DFT results

LaSi2NbO8 (space group I-4m2), (100) surface, 10.4 Å film by PBE => mean nearest-neighbour distance 1.738 Å, slab thickness between the outermost nuclei 9.293 Å, closest atom–atom distance 1.597 Å
GeSi₃W₂(010) surface (space group Cmmm, #65), d_slab = 4.0 Å by PBEsol => mean nearest-neighbour distance 2.518 Å, slab thickness between the outermost nuclei 2.786 Å, closest atom–atom distance 2.424 Å
Mg₃Ru₂(001) surface (space group P4₁32, #213), d_slab = 5.2 Å by PBEsol => mean nearest-neighbour distance 2.596 Å, slab thickness between the outermost nuclei 4.770 Å, closest atom–atom distance 2.381 Å
Ti2AgIn (space group P4mm), (110) surface, 4.6 Å film by LDA => mean nearest-neighbour distance 2.602 Å, slab thickness between the outermost nuclei 3.308 Å, closest atom–atom distance 2.472 Å
Co₂GeSi(001) surface (space group P2₁, #4), d_slab = 13.7 Å by PBE => mean nearest-neighbour distance 2.316 Å, slab thickness between the outermost nuclei 12.97 Å, closest atom–atom distance 2.226 Å
AlAs₄GaIn₂(010) surface (space group Cm, #8), d_slab = 6.3 Å by PBE => mean nearest-neighbour distance 2.529 Å, slab thickness between the outermost nuclei 4.825 Å, closest atom–atom distance 2.453 Å
Sb₂Th(100) surface (space group P4/nmm, #129), d_slab = 4.4 Å by r2SCAN => mean nearest-neighbour distance 3.017 Å, slab thickness between the outermost nuclei 3.794 Å, closest atom–atom distance 2.949 Å
CrB-type HfNi(001) surface, d_slab = 12.0 Å by PBEsol => mean nearest-neighbour distance 2.558 Å, slab thickness between the outermost nuclei 9.912 Å, closest atom–atom distance 2.519 Å
LaNaO₆Sn₂ (space group I4̄2m, #121) by r2SCAN (remark: doubtful) => mean nearest-neighbour distance 2.143 Å, unit cell dimension a 5.612 Å, c lattice constant 8.184 Å
bct Sn(100) surface (space group I4/mmm, #139), d_slab = 6.0 Å by PBEsol => mean nearest-neighbour distance 3.113 Å, slab thickness between the outermost nuclei 3.445 Å, closest atom–atom distance 3.113 Å
AlCoCu(110) surface (space group I4mm, #107), d_slab = 8.0 Å by PBEsol => mean nearest-neighbour distance 2.391 Å, slab thickness between the outermost nuclei 6.211 Å, closest atom–atom distance 2.324 Å
C₂NbSi(101̄0) surface (space group P6₃mc, #186), d_slab = 5.5 Å by LDA => mean nearest-neighbour distance 1.899 Å, slab thickness between the outermost nuclei 3.952 Å, closest atom–atom distance 1.819 Å
AlO₃Sc(112̄0) surface (space group R3m, #160), d_slab = 11.2 Å by PBEsol => mean nearest-neighbour distance 1.873 Å, slab thickness between the outermost nuclei 10.84 Å, closest atom–atom distance 1.719 Å
CoFe₂Ni(110) surface (space group Pmmm, #47), d_slab = 3.9 Å by LDA => mean nearest-neighbour distance 2.318 Å, slab thickness between the outermost nuclei 2.199 Å, closest atom–atom distance 2.307 Å
CdS₂Zn, (112̄0)-oriented slab, ca. 8 Å thick, in the ordered crystal's own setting, outermost S sites occupied by Se by PBEsol => mean nearest-neighbour distance 2.348 Å, distance between the outermost atomic planes 6.913 Å, nearest-neighbour separation between a substitutional atom and the host film 2.371 Å
Mo₂Se₇TeW₂, 2D slab by PBEsol => mean nearest-neighbour distance 2.544 Å, distance between the outermost atomic planes 3.750 Å, unit cell dimension a 6.509 Å, b-axis lattice constant 11.92 Å, avg. distance from Te to its 3 NNs 2.770 Å, avg. distance from Se to its 3 NNs 2.553 Å
orthorhombic Br₃CsPb(010) surface, d_slab = 6.8 Å by PBEsol => mean nearest-neighbour distance 2.986 Å, slab thickness between the outermost nuclei 7.117 Å, closest atom–atom distance 2.794 Å
LaYAl6 (space group P-6m2), (11-20) surface, 12.9 Å film by PBEsol => mean nearest-neighbour distance 2.825 Å, slab thickness between the outermost nuclei 12.28 Å, closest atom–atom distance 2.712 Å
N₂ScY(110) surface (space group P4/mmm, #123), d_slab = 11.7 Å by PBEsol => mean nearest-neighbour distance 2.258 Å, slab thickness between the outermost nuclei 9.454 Å, closest atom–atom distance 2.140 Å
CdHgZnTe3 (space group Imm2), (010) surface, 4.5 Å film by PBEsol => mean nearest-neighbour distance 2.655 Å, slab thickness between the outermost nuclei 2.796 Å, closest atom–atom distance 2.555 Å
Na₃PSe₄(100) surface (space group P4̄2₁c, #114), d_slab = 7.4 Å by PBE => mean nearest-neighbour distance 2.496 Å, slab thickness between the outermost nuclei 7.702 Å, closest atom–atom distance 2.212 Å
CGeSiSn(112̄0) surface (space group P3m1, #156), d_slab = 7.5 Å by PBE => mean nearest-neighbour distance 2.059 Å, slab thickness between the outermost nuclei 6.915 Å, closest atom–atom distance 1.778 Å
rock-salt ScN (space group Fm-3m), (001) surface, 9.0 Å film by PBE => mean nearest-neighbour distance 2.194 Å, slab thickness between the outermost nuclei 6.676 Å, closest atom–atom distance 2.184 Å
AlAsBa₂, (010)-oriented slab, ca. 8 Å thick, in the ordered crystal's own setting, outermost Al sites occupied by Sn by PBE => mean nearest-neighbour distance 3.080 Å, distance between the outermost atomic planes 5.898 Å, nearest-neighbour separation between a substitutional atom and the host film 2.764 Å
half-Heusler PdSnZr(110) surface, d_slab = 4.5 Å by PBEsol => mean nearest-neighbour distance 2.616 Å, slab thickness between the outermost nuclei 2.494 Å, closest atom–atom distance 2.528 Å
GaS (space group R3̄m, #166), 2D slab, 3-layer stack by PBE+D3(BJ) => mean nearest-neighbour distance 2.344 Å, distance between the outermost atomic planes 19.99 Å, average layer-to-layer distance 7.682 Å
CdHgSe₂(112̄0) surface (space group P3m1, #156), d_slab = 6.5 Å by PBEsol => mean nearest-neighbour distance 2.593 Å, slab thickness between the outermost nuclei 4.673 Å, closest atom–atom distance 2.561 Å
S₂Te₃Zn₅(112̄0) surface (space group R3m, #160), d_slab = 4.1 Å by PBEsol => mean nearest-neighbour distance 2.372 Å, slab thickness between the outermost nuclei 2.839 Å, closest atom–atom distance 2.244 Å
β-Ge₃N₄(0001) surface (space group P6₃/m, #176), d_slab = 4.7 Å by PBE => mean nearest-neighbour distance 1.802 Å, slab thickness between the outermost nuclei 3.831 Å, closest atom–atom distance 1.744 Å
full-Heusler Co₂GaZr(110) surface, d_slab = 4.2 Å by PBEsol => mean nearest-neighbour distance 2.404 Å, slab thickness between the outermost nuclei 2.377 Å, closest atom–atom distance 2.384 Å
GeMo₂Si(100) surface (space group P2₁, #4), d_slab = 9.9 Å by PBE => mean nearest-neighbour distance 2.518 Å, slab thickness between the outermost nuclei 8.604 Å, closest atom–atom distance 2.485 Å
PdS₂(010) surface (space group Pbca, #61), d_slab = 8.4 Å by LDA => mean nearest-neighbour distance 2.137 Å, slab thickness between the outermost nuclei 7.052 Å, closest atom–atom distance 2.028 Å